Simulation summary

With DFT (PBEsol), we obtain for Pd$_5$S$_2$ [C2/c] (remark: without LO-TO splitting) a maximum zone-center phonon frequency (no LO-TO splitting) of 335 cm-1.